DFT results

We ran r²SCAN on tetragonal ordered Cs0.75Li0.25Sn (P-4m2) and found that its ρ is 3.99 g/cc, its E_hull (compound itself excluded from the hull) is 58 meV per atom and its cohesive energy (E_coh) is 2.44 eV per atom.

When CsAuS (Cmcm) is calculated with r²SCAN+rVV10, the ρ is 6.21 g/cc, the E_hull (compound itself excluded from the hull) is -37 meV per atom and the cohesive energy (E_coh) is 3.45 eV per atom.

We ran r²SCAN on orthorhombic ZnTlCl3 (Pnma) and found that its ρ is 4.52 g/cc and its cohesive energy (E_coh) is 2.80 eV per atom.

We ran r²SCAN+U on monoclinic TaMn2O3F3 (P21) and found that its ρ is 5.72 g/cc.

When Se2Br (Cm) is calculated with r²SCAN+rVV10, the ρ is 4.05 g/cc, the E_hull (compound itself excluded from the hull) is 109 meV per atom and the cohesive energy (E_coh) is 2.25 eV per atom.

We ran r²SCAN on YCuZn (Pnma) and found that its ρ is 6.50 g/cc, its cohesive energy (E_coh) is 3.51 eV per atom and its total density of states (TDOS) at EF is 0.63 per eV per atom.

When rhombohedral CaAl2O7B2 (R32) is calculated with r²SCAN, the ρ is 2.41 g/cc, the E_hull (compound itself excluded from the hull) is 26 meV per atom and the cohesive energy (E_coh) is 6.51 eV per atom.

We ran r²SCAN on monoclinic Mn3NbB4 (Pm) and found that its ρ is 6.62 g/cc, its cohesive energy (E_coh) is 5.58 eV per atom and its total density of states (TDOS) at EF is 0.358 per eV per atom.

We ran r²SCAN on Na8Se3S (I4/mmm) and found that its ρ is 2.49 g/cc, its E_hull (compound itself excluded from the hull) is 3 meV per atom and its cohesive energy (E_coh) is 2.86 eV per atom.

When hexagonal Zr2B (P63/mmc) is calculated with r²SCAN, the ρ is 6.28 g/cc, the cohesive energy (E_coh) is 6.33 eV per atom and the total density of states (TDOS) at EF is 0.83 per eV per atom.

When monoclinic CsPbO4C (Cm) is calculated with r²SCAN, the ρ is 5.60 g/cc, the E_hull (compound itself excluded from the hull) is 55 meV per atom and the cohesive energy (E_coh) is 4.71 eV per atom.

We ran r²SCAN+U+rVV10 on monoclinic MnCuO2 (C2/m) and found that its ρ is 5.47 g/cc and its E_hull (compound itself excluded from the hull) is -16 meV per atom. When it is measured, the density is 5380 kg/m³ (crednerite).

We ran GGA-PBE on LaGa3 (P63/mmc) and found that its ρ is 6.59 g/cc, its E_hull (compound itself excluded from the hull) is -30 meV per atom, its cohesive energy (E_coh) is 3.63 eV per atom and its total density of states (TDOS) at EF is 0.32 per eV per atom.

When rhombohedral AgSrNaC4 (R3m) is calculated with r²SCAN, the ρ is 2.99 g/cc, the E_hull (compound itself excluded from the hull) is 351 meV per atom and the cohesive energy (E_coh) is 4.92 eV per atom.

When NaLiCoS2 (P21/c) is calculated with r²SCAN, the ρ is 2.84 g/cc, the E_hull (compound itself excluded from the hull) is -27 meV per atom and the cohesive energy (E_coh) is 3.74 eV per atom.

When cubic Be15Os6Ni8 (Fm-3m) is calculated with r²SCAN, the ρ is 10.69 g/cc, the E_hull (compound itself excluded from the hull) is 45 meV per atom, the cohesive energy (E_coh) is 5.27 eV per atom and the total density of states (TDOS) at EF is 0.33 per eV per atom.

When Mn3CSb (R-3m) is calculated with r²SCAN, the ρ is 7.15 g/cc, the cohesive energy (E_coh) is 4.06 eV per atom and the total density of states (TDOS) at EF is 0.495 per eV per atom.

We ran r²SCAN+U+rVV10 on monoclinic PdFeCl6 (C2) and found that its ρ is 3.35 g/cc and its E_hull (compound itself excluded from the hull) is 15 meV per atom.

We ran r²SCAN on NaCuZnF6 (R-3) and found that its ρ is 4.12 g/cc, its E_hull (compound itself excluded from the hull) is 11 meV per atom and its cohesive energy (E_coh) is 3.59 eV per atom.

We ran r²SCAN on rhombohedral HgNb4 (R-3m) and found that its ρ is 10.25 g/cc, its E_hull (compound itself excluded from the hull) is 193 meV per atom, its cohesive energy (E_coh) is 5.05 eV per atom and its total density of states (TDOS) at EF is 0.98 per eV per atom.

When SrCaS2 (P4/mmm) is calculated with r²SCAN+rVV10, the ρ is 3.17 g/cc, the E_hull (compound itself excluded from the hull) is 33 meV per atom and the cohesive energy (E_coh) is 5.03 eV per atom.

When CoAlWO6 (P312) is calculated with r²SCAN, the ρ is 7.29 g/cc, the E_hull (compound itself excluded from the hull) is 43 meV per atom and the cohesive energy (E_coh) is 5.98 eV per atom.

We ran r²SCAN on rhombohedral Ti2LaLiO6 (R3) and found that its ρ is 4.92 g/cc, its E_hull (compound itself excluded from the hull) is 59 meV per atom and its cohesive energy (E_coh) is 6.50 eV per atom.

When hexagonal ZnPdTm (P-62m) is calculated with GGA-PBE, the ρ is 9.79 g/cc, the E_hull (compound itself excluded from the hull) is 8 meV per atom and the total density of states (TDOS) at EF is 0.71 per eV per atom.

When Ba3CoTa2O9 (P-3m1) is calculated with r²SCAN+U, the ρ is 7.87 g/cc and the E_hull (compound itself excluded from the hull) is -62 meV per atom.

We ran GGA-PBE on orthorhombic Fe2O3 (ferric oxide) (Pnma) and found that its ρ is 3.07 g/cc, its E_hull (compound itself excluded from the hull) is 27 meV per atom and its cohesive energy (E_coh) is 5.09 eV per atom. In the lab, Fe2O3 (R-3c) shows a cohesive energy of 2403.8 kJ/mol, or 4.9827 eV per atom (atomization enthalpy from thermochemical formation enthalpies). In the lab, Fe2O3 (hematite, R-3c) shows a density of 5100 kg/m³.

When SbB3O6 (C2) is calculated with GGA-PBE, the ρ is 3.49 g/cc, the E_hull (compound itself excluded from the hull) is -35 meV per atom and the cohesive energy (E_coh) is 6.15 eV per atom.

We ran r²SCAN+U on orthorhombic LiCrTiO4 (lithium chromium titanate) (Imma) and found that its ρ is 3.94 g/cc.

We ran r²SCAN+D4 on tetragonal Cl2O (dichlorine monoxide) (I41/amd) and found that its ρ is 2.22 g/cc.

We ran r²SCAN on monoclinic Fe23Zr4Hf9 (C2/m) and found that its ρ is 10.05 g/cc, its E_hull (compound itself excluded from the hull) is 34 meV per atom, its cohesive energy (E_coh) is 5.40 eV per atom and its total density of states (TDOS) at EF is 0.57 per eV per atom.

We ran r²SCAN+rVV10 on orthorhombic ordered CaBr0.5Cl1.5 (I212121) and found that its ρ is 2.81 g/cc, its E_hull (compound itself excluded from the hull) is 57 meV per atom and its cohesive energy (E_coh) is 4.26 eV per atom.

When monoclinic VBaKP2 (C2/m) is calculated with r²SCAN, the ρ is 3.48 g/cc, the E_hull (compound itself excluded from the hull) is 21 meV per atom and the cohesive energy (E_coh) is 3.75 eV per atom.